DFT results

At the r2SCAN level, CoN2Tb (P4/mmm) (remark: 4f moments left out; the magnetic order is undecided) shows a total magnetic moment per atom of 0.00 Bohr magnetons per atom.